Calculated properties

SrAu4Zn2 (I4/mmm)
functional: r²SCAN
mean Bader atomic volume of strontium: 16.5 Å³
mean Bader atomic volume of gold: 22.5 Å³
mean Bader atomic volume of zinc: 13.5 Å³

Rb3YF6 (Fm-3m)
functional: r²SCAN
mean Bader atomic volume of rubidium: 28.8 Å³
mean Bader atomic volume of yttrium: 12.1 Å³
mean Bader atomic volume of fluorine: 19.7 Å³

monoclinic La6SnSb5 (C2/m)
functional: r2SCAN+rVV10
mean Bader atomic volume of lanthanum: 24.8 Å³
mean Bader atomic volume of tin: 45.1 Å³
mean Bader atomic volume of antimony: 44.9 Å³

C28H24CoN4O10 (P-1)
functional: r2SCAN+rVV10
mean Bader atomic volume of nitrogen: 9.6 Å³
mean Bader atomic volume of hydrogen: 4.8 Å³
mean Bader atomic volume of cobalt: 9.2 Å³
mean Bader atomic volume of carbon: 9.8 Å³
mean Bader atomic volume of oxygen: 16.3 Å³

monoclinic Nd3IrO7 (Pm)
functional: r²SCAN
mean Bader atomic volume of neodymium: 16.4 Å³
mean Bader atomic volume of iridium: 11.5 Å³
mean Bader atomic volume of oxygen: 13.5 Å³

orthorhombic TiCuZnGa (Pmmm)
functional: r²SCAN
mean Bader atomic volume of titanium: 10.6 Å³
mean Bader atomic volume of copper: 14.8 Å³
mean Bader atomic volume of zinc: 14.6 Å³
mean Bader atomic volume of gallium: 16.7 Å³

LaCoIr2Al4 (R-3m)
functional: r²SCAN
mean Bader atomic volume of lanthanum: 24.4 Å³
mean Bader atomic volume of cobalt: 14.7 Å³
mean Bader atomic volume of iridium: 32.4 Å³
mean Bader atomic volume of aluminum: 7.8 Å³

trigonal Cd3Te2S (P3m1)
functional: r2SCAN+rVV10
mean Bader atomic volume of cadmium: 23.2 Å³
mean Bader atomic volume of tellurium: 42.5 Å³
mean Bader atomic volume of sulfur: 32.5 Å³

cubic Yb4Al6PoO12 (I-43m)
functional: r²SCAN
mean Bader atomic volume of ytterbium: 18.5 Å³
mean Bader atomic volume of aluminum: 3.5 Å³
mean Bader atomic volume of polonium: 66.5 Å³
mean Bader atomic volume of oxygen: 18.9 Å³

orthorhombic BaYbCdP2 (Cmc2_1)
functional: r2SCAN+rVV10
mean Bader atomic volume of barium: 28.2 Å³
mean Bader atomic volume of ytterbium: 16.6 Å³
mean Bader atomic volume of cadmium: 20.7 Å³
mean Bader atomic volume of phosphorus: 31.2 Å³

orthorhombic CaPd3B (Cmcm)
functional: r²SCAN
mean Bader atomic volume of calcium: 12.3 Å³
mean Bader atomic volume of palladium: 19.5 Å³
mean Bader atomic volume of boron: 7.3 Å³

GdNiSi2 (Cmcm)
functional: r²SCAN
mean Bader atomic volume of gadolinium: 16.6 Å³
mean Bader atomic volume of nickel: 14.7 Å³
mean Bader atomic volume of silicon: 17.1 Å³

cubic NiFeCr4S8 (F-43m)
functional: r²SCAN
mean Bader atomic volume of nickel: 13.4 Å³
mean Bader atomic volume of iron: 12.4 Å³
mean Bader atomic volume of chromium: 9.5 Å³
mean Bader atomic volume of sulfur: 22.2 Å³

monoclinic AgNb2Se2S4 (C2/m)
functional: r2SCAN+rVV10
mean Bader atomic volume of silver: 19.0 Å³
mean Bader atomic volume of niobium: 12.1 Å³
mean Bader atomic volume of selenium: 26.2 Å³
mean Bader atomic volume of sulfur: 23.0 Å³

SiTe3 (Pnma)
functional: r2SCAN+rVV10
mean Bader atomic volume of silicon: 15.9 Å³
mean Bader atomic volume of tellurium: 39.1 Å³

tetragonal V3Pd2 (I4/mmm)
functional: r²SCAN
mean Bader atomic volume of vanadium: 11.8 Å³
mean Bader atomic volume of palladium: 17.4 Å³

tetragonal Mg2Rh5AuB2 (P4/mbm)
functional: r²SCAN
mean Bader atomic volume of magnesium: 5.6 Å³
mean Bader atomic volume of rhodium: 18.2 Å³
mean Bader atomic volume of gold: 17.8 Å³
mean Bader atomic volume of boron: 7.1 Å³

tetragonal ScPdSn2 (P4/mmm)
functional: r²SCAN
mean Bader atomic volume of scandium: 11.7 Å³
mean Bader atomic volume of palladium: 21.5 Å³
mean Bader atomic volume of tin: 23.7 Å³

AgGa4Al3 (C2/m)
functional: r²SCAN
mean Bader atomic volume of silver: 20.5 Å³
mean Bader atomic volume of gallium: 18.9 Å³
mean Bader atomic volume of aluminum: 13.7 Å³

tetragonal Ni5PtSn2 (I4/mmm)
functional: r²SCAN
mean Bader atomic volume of nickel: 11.8 Å³
mean Bader atomic volume of platinum: 17.8 Å³
mean Bader atomic volume of tin: 14.7 Å³

tetragonal Hf4MoPd (P4/mmm)
functional: r²SCAN
mean Bader atomic volume of hafnium: 17.7 Å³
mean Bader atomic volume of molybdenum: 22.0 Å³
mean Bader atomic volume of palladium: 22.8 Å³

BaCa2Cu (Cmcm)
functional: r²SCAN
mean Bader atomic volume of barium: 38.9 Å³
mean Bader atomic volume of calcium: 29.3 Å³
mean Bader atomic volume of copper: 52.4 Å³

rhombohedral Li2MnSnBr6 (R3)
functional: r2SCAN+U+rVV10
mean Bader atomic volume of lithium: 3.9 Å³
mean Bader atomic volume of manganese: 12.5 Å³
mean Bader atomic volume of tin: 23.4 Å³
mean Bader atomic volume of bromine: 36.5 Å³

hexagonal BiTeCl (P6_3mc)
functional: r2SCAN+rVV10
mean Bader atomic volume of bismuth: 25.4 Å³
mean Bader atomic volume of tellurium: 41.4 Å³
mean Bader atomic volume of chlorine: 32.0 Å³

monoclinic KLiNbBr6 (C2/c)
functional: r2SCAN+rVV10
mean Bader atomic volume of potassium: 21.9 Å³
mean Bader atomic volume of lithium: 3.8 Å³
mean Bader atomic volume of niobium: 13.4 Å³
mean Bader atomic volume of bromine: 39.6 Å³

tetragonal CaRu2B2 (I4/mmm)
functional: r²SCAN
mean Bader atomic volume of calcium: 14.1 Å³
mean Bader atomic volume of ruthenium: 19.7 Å³
mean Bader atomic volume of boron: 12.0 Å³

hexagonal CaScIn (P6_3/mmc)
functional: r²SCAN
mean Bader atomic volume of calcium: 15.5 Å³
mean Bader atomic volume of scandium: 16.4 Å³
mean Bader atomic volume of indium: 47.8 Å³

triclinic C12H13CuN3O6 (P-1)
functional: r2SCAN+rVV10
mean Bader atomic volume of nitrogen: 10.1 Å³
mean Bader atomic volume of hydrogen: 4.8 Å³
mean Bader atomic volume of copper: 10.4 Å³
mean Bader atomic volume of carbon: 10.1 Å³
mean Bader atomic volume of oxygen: 16.3 Å³

Mg5AgAu6 (Immm)
functional: r²SCAN
mean Bader atomic volume of magnesium: 5.6 Å³
mean Bader atomic volume of silver: 17.4 Å³
mean Bader atomic volume of gold: 27.3 Å³

orthorhombic NbPt5 (Cmmm)
functional: r²SCAN
mean Bader atomic volume of niobium: 11.3 Å³
mean Bader atomic volume of platinum: 16.4 Å³

monoclinic NaTaSiO5 (C2/c)
functional: r²SCAN
mean Bader atomic volume of sodium: 8.6 Å³
mean Bader atomic volume of tantalum: 8.8 Å³
mean Bader atomic volume of silicon: 2.8 Å³
mean Bader atomic volume of oxygen: 15.5 Å³

tetragonal In2NpCl6 (P4_2/mnm)
functional: r2SCAN+U
mean Bader atomic volume of indium: 32.1 Å³
mean Bader atomic volume of neptunium: 18.6 Å³
mean Bader atomic volume of chlorine: 35.5 Å³